Simulation summary

formula, symmetry, case, theory, remark, E_form [eV]
CdHg2Te3, P3m1, "Li_i[0] center, 36-atom cell, from the pure elements", DFT-r2SCAN, doubtful, -0.74
ordered Hf0.2Ti0.8C, I4/m, "V_Hf[0] center, 40-atom cell, from the pure elements", TM, doubtful: it includes the strain energy of another functional's geometry, 9.33
SbTeU, P4/nmm, "V_Sb[0] center, 24-atom cell, from the pure elements", BEEF-vdW, -, 1.16
Mg2Se3Te3Zn4, Cm, "V_Se[0] center (site 2 of 3), 36-atom cell, from the pure elements", r2SCAN+D4, -, 3.98
ordered TiPtGe0.5Si0.5, R3m, "Pt_Si[0] center (site 1 of 2), 48-atom cell, from the pure elements", PET-OMat-S (machine-learned potential), -, 1.92
AlClS, P2_1/m, "Cl_i[0] center, 48-atom cell, from the pure elements", optB88-vdW, doubtful: it includes the strain energy of another functional's geometry, 0.80
ordered InP0.125As0.875, Pm, "P_As[0] center (site 2 of 7), 32-atom cell, from the pure elements", DFT-r2SCAN, -, 0.08
Al3La2Zn2, P2_1/m, "V_La[0] center (12-fold site), 28-atom cell, from the pure elements", DFT-r2SCAN, -, 4.03
CSTi3, Cmcm, "O_i[0] center, 30-atom cell, from the pure elements", r2SCAN+D3(BJ)-ATM, -, -3.28
ordered WS1.5Se0.5, Imm2, "V_S[0] center (site 1 of 3), 24-atom cell, from the pure elements", HSE06+D3(BJ), doubtful: it includes the strain energy of another functional's geometry, 4.21
C2N4Ta3W3, P3m1, "V_C[0] center (next to 6 W), 48-atom cell, from the pure elements", DFT-HSE06, doubtful: it includes the strain energy of another functional's geometry, 2.22
Ru2VZn, P4/mmm, "Vac_V[0] center, 32-atom cell, from the pure elements", DFT-r2SCAN, -, 4.40